DFT results

Compound  Space group  Case  Theory  Remark  Result
La-doped wurtzite GaN with La on 16.7% of cation sites  -  (0001) growth plane, -1% biaxial strain, disorder represented by a single quasi-random Ga40La8N48 supercell  r2SCAN+rVV10  not checked against measurements  static k value perpendicular to the c-axis at fixed strain 12.52; low-frequency dielectric constant for E ∥ c, clamped cell 14.27
an isolated pair of neutral Rb and Pb atoms  -  lowest electronic state found, classical scattering by the repulsive part of the potential, by centre-of-mass energy  scalar-relativistic Hartree-Fock  not checked against measurements  MTCS at 100 eV 5.86 Å²; MTCS at 300 eV 3.61 Å²; MTCS at 1000 eV 2.03 Å²; MTCS at 3000 eV 1.10 Å²
the reaction RhF6(g) + 3 CH3CH(CH3)OH(g) → Rh(s) + 3 CH3C(CH3)O(g) + 6 HF(g)  -  -  rev-vdW-DF2  this method missed its lab check, putting depositions too far uphill  reaction energy without zero-point or thermal corrections -5.09 eV; Δ_rG at 200 °C, p_i = 1 bar for every gas -9.12 eV; Δ_rG at 300 °C, p_i = 1 bar for every gas -9.88 eV; Δ_rG at 400 °C, p_i = 1 bar for every gas -10.65 eV
Si2N2O  Cmc21  vacancy of O next to a vacancy of Si, charge -2  r2SCAN meta-GGA  such values missed their lab check  initial-state ΔE_B(N 1s) w.r.t. perfect crystal (one atom at r = 3.5 Å from defect center, higher-valued of 2 site types at this r) 0.44 eV
a-InGaZnO4  -  Ga atom (bonded to 5 O; 3.28 Å from the defect) at an O vacancy holding two H (charge 0; as two H on metals; the missing O was bonded to 2 In and 1 Ga; nearest metals In at 2.0 Å, Ga at 2.0 Å, In at 2.9 Å, Ga at 3.6 Å and Ga at 3.9 Å)  r2SCAN meta-GGA  such values missed their lab check; a learned potential made the glass; includes a lasting rearrangement of the glass  nuclear quadrupole coupling constant C_Q of ⁷¹Ga 13.2 MHz; quadrupolar asymmetry parameter η_Q 0.22
a-InGaZnO (In:Ga:Zn = 1:1:4)  -  O atom (bonded to 2 In, 1 Ga and 1 Zn; to 1 In, 1 Ga and 2 Zn without the defect; 2.71 Å from the defect) at interstitial H (charge +1; as a hydroxyl; nearest metals Zn at 2.5 Å, In at 2.6 Å, Ga at 2.7 Å, In at 2.8 Å and Zn at 2.9 Å)  HSE06 on r2SCAN geometries  such values missed their lab check; a learned potential made the glass  electric quadrupole coupling constant C_Q of the O-17 nucleus 2.36 MHz
amorphous SiO2 with 4.1 OH per nm²  -  reaction O-[C4H12NSi]* + Ta(NMe2)5 → O-Ta(NMe2)4* + [C4H12NSi]NMe2 (Ta(NMe2)5 = pentakis(dimethylamido)tantalum) at a full inhibitor layer of bis(dimethylamino)dimethylsilane (bound by SiMe2(NMe2)2 + H* → SiC4H12N* + C2H7N; 2.1 per nm²), less one molecule per cell,, 1.45 nm² cell, gas at 10 Pa  transition-state theory on rev-vdW-DF2//r2SCAN+rVV10  not checked against measurements; from a constrained structure, not a true saddle; one patch of a glass that a learned potential made; the reference layer relaxed to a lower form; the slab has a lower form; with estimated vibrations  base-10 logarithm of the unimolecular rate constant from the adsorbed state in s⁻¹ at 250 °C -4.2
Σ37 (750)[001] symmetric tilt grain boundary in bcc Ta  -  -  r2SCAN meta-GGA  this method missed its lab check  grain boundary formation energy 1.115 J/m^2; ΔV/A 0.15 angstrom
CoH(PF3)4* + H* -> Co(PF3)4* + H2* on Co/Si-terminated CoSi (100)  -  -  harmonic transition-state theory on RPBE//rev-vdW-DF2  -  log10 of the forward reaction rate per site in s⁻¹ at unit coverages and 200 °C 12.3; log10 of the forward reaction rate per site in s⁻¹ at unit coverages and 300 °C 12.5; log10 of the forward reaction rate per site in s⁻¹ at unit coverages and 400 °C 12.7; log10 of the backward rate constant in site⁻¹ s⁻¹ at 300 °C and unit coverages 11.6
free-standing HfO2 slab (parent phase: polar orthorhombic Pca21, orientation: (001), cation layers: 6)  -  c as the polar axis, per 1×2 cell of area 52 Å²: 2 Sm replacing Hf in the innermost layers, 1 O missing, negative surface decorated with 2 H⁺ and positive surface with as many OH⁻  r2SCAN on r2SCAN+rVV10 geometries  not checked against measurements; the doped film is only metastable; sensitive to the arrangement of H; its sign can depend on which middle layer the dopants took  vacuum-level step change ΔΔE_vac (doped minus undoped, positive minus negative side of the polarisation) -1.46 eV
amorphous ternary oxide containing gallium and zinc in a mole ratio of 1 to 2  -  Zn atom (bonded to 4 O; 3.15 Å from the defect) at an O vacancy (charge 0; the missing O was bonded to 1 Ga and 3 Zn; nearest metals Zn at 1.5 Å, Ga at 1.7 Å, Zn at 2.0 Å, Zn at 3.1 Å and Zn at 3.2 Å)  HSE06 on r2SCAN geometries  such values missed their lab check; a learned potential made the glass  ⁶⁷Zn quadrupolar coupling constant C_Q -26.4 MHz
hydroxylated m-ZrO2(-111), bridging OH coverage 4.5 nm⁻²  -  reaction O-H* + HfCp2Me2 → O-Hf(C5H5)2Me* + CH4 (HfCp2Me2 = bis(cyclopentadienyl)dimethylhafnium), supercell area of 1.33 nm²  HSE06-D3(BJ)//r2SCAN+rVV10  r2SCAN+rVV10 missed its lab check on barriers  transition-state energy referenced to the reactants at infinite separation -0.90 eV
wurtzite InN  P63mc  Ru on In's site  r2SCAN meta-GGA  -  shortest Ru–N separation, defect charge +3 1.89 angstrom; Ru displacement from the ideal lattice site, charge state +3 0.01 angstrom; shortest Ru–N separation, defect charge +2 1.92 angstrom; Ru displacement from the ideal lattice site, charge state +2 0.03 angstrom
CHNH2 adsorbed on Si/Ti-terminated Ti5Si3(0001)  -  -  RPBE//rev-vdW-DF2  the same calculation in rev-vdW-DF2 missed its lab check; the program warned about an electronic state  formation energy referenced to gas-phase CH4, NH3 and H2 0.75 eV
pristine (-111) facet of m-HfO2  -  surface O atom (bonded to 2 Hf, and to Mo of the adsorbate; 0.2 Å above the adsorbate-free surface's top heavy atom) beside intact adsorbed MoO2Cl2, θ = 0.76 nm⁻²  r2SCAN ΔSCF on r2SCAN+rVV10 geometries  its lab check passed, but had no case like this  oxygen 1s ionisation energy referred to the adsorbate-free surface's vacuum level after calibration against a single measured line 535.82 eV; binding energy offset of the oxygen 1s photoemission peak from the substrate's own peak 0.33 eV; initial-state O 1s chemical shift referenced to the substrate signal 0.51 eV; O 1s core-level shift from the substrate line (final-state part only) -0.18 eV
isolated neutral H–Fe atom pair  -  ΔE = E_pair − ΣE_atom, lowest electronic state identified  scalar-relativistic CCSD(T)  not checked against measurements  interatomic potential at 0.25 Å 394.6 eV; interatomic potential at 0.3 Å 259.5 eV; interatomic potential at 0.35 Å 175.1 eV; interatomic potential at 0.4 Å 121.0 eV; interatomic potential at 0.45 Å 85.40 eV; interatomic potential at 0.5 Å 61.51 eV
SiO2 film on the Si(001) substrate in model 2  -  O atom (bonded to 2 Si at 1.62 Å with an angle of 132°; 3.2 Å from the defect's centre; 4.8 Å into the amorphous SiO2 from the interface) at interstitial H (charge -1; 3.8 Å into the amorphous SiO2 from the interface) in a stack  HSE06 ΔSCF  atoms' shifts narrowly missed their lab check; one small model of the interface  O 1s XPS peak shift toward higher binding energy from the average position inside the amorphous SiO2 before the defect is introduced -0.55 eV
amorphous In-Ga-Zn oxide (In:Ga:Zn = 5:1:3)  -  O atom (bonded to 2 In and 2 Ga at 1.86 to 2.20 Å), defect-free, quenched sample 3  r2SCAN with semicore states  such values missed their lab check; a learned potential made the glass; the sign means little, as η is near 1  electric quadrupole coupling constant C_Q of the O-17 nucleus 2.42 MHz
Si0.5Ge0.5(100)-(2×1), with one Cl on each dimer atom, after adsorbing 1.6 O per nm²  -  removal of one surface atom as GeCl(g), 1.23 nm² cell  HSE06//r2SCAN+rVV10  not checked against measurements; a rebuilt layer, which a real surface needn't reach; an upper bound; one random arrangement of the alloy  E_rem, lowest value among the sites found, any ligands sourced from the surface 3.95 eV
COOH* → CO* + OH* on N/Ti-terminated TiN(100)  -  -  r2SCAN+rVV10//rev-vdW-DF2  the same calculation in rev-vdW-DF2 missed its lab check; the saddle is mainly another motion than the bond's breaking  activation energy from the adsorbed reactant 0.39 eV
SiH3CH3 dissociation into CH3 and SiH3 on the Si-terminated (011) surface of IrSi (lattice axes b < a < c)  -  -  harmonic transition-state theory on RPBE//rev-vdW-DF2  it probably has a faster way to split; further bonds break past the saddle; the reactant is unbound in this method, so this means little  log10 k_fwd (s⁻¹) at 200 °C -6.1; log10 k_fwd (s⁻¹) at 300 °C -2.9; log10 k_fwd (s⁻¹) at 400 °C -0.7
Pca2₁ ZrO2 with Ge on 12.5% of the cation sites, clustered on neighbouring sites  -  fully relaxed Zr28Ge4O64 supercell, single-domain, x_1 along the long axis and x_3 along P, with P referenced to fluorite  DFT (PBEsol)  not checked against measurements  d33,f of a substrate-clamped film along the c axis -5.18 pm/V
amorphous ternary oxide containing gallium and zinc in a mole ratio of 1 to 1  -  Ga atom (neighbours O at 1.82, 1.83 and 1.92 Å; nearest metal Ga at 3.11 Å; 1.88 Å from the defect) with the most spin in its sphere at an O vacancy (charge +1; the missing O was bonded to 2 Ga and 1 Zn; nearest metals Ga at 1.9 Å, Ga at 1.9 Å, Ga at 3.5 Å, Ga at 3.6 Å and Zn at 3.6 Å)  r2SCAN meta-GGA  not checked against measurements; a learned potential made the glass; the structure isn't a minimum in HSE06; this method's Ga and In couplings were 30 to 70% too small in two measured radicals; the isotropic part lacks core polarization; this form is never the stable one in HSE06  ⁶⁹Ga isotropic hyperfine coupling constant 1542 MHz; principal ⁶⁹Ga hyperfine coupling constant of smallest magnitude 1479 MHz; intermediate-magnitude ⁶⁹Ga A-tensor principal component 1480 MHz; principal ⁶⁹Ga HFCC (largest in magnitude) 1666 MHz
0.5 ML O(3-fold hollow)/Mo(110)-(2×1)  -  surface Mo atom (bonded to 2 O and 10 Mo, and to O of the adsorbate; 1.1 Å below the adsorbate-free surface's top heavy atom; one of 2 alike) beside intact adsorbed MoO2Cl2, θ = 0.89 nm⁻²  r2SCAN on r2SCAN+rVV10 geometries  partly dissociated, with a bond stretched by over 18%  initial-state Bader charge of Mo (no core hole) 0.76 e; final-state partial charge on Mo from Bader analysis, including the charge of the core hole 0.30 e; CLS_max − CLS_min for Mo 3d5/2 over like atoms (initial state) 0.10 eV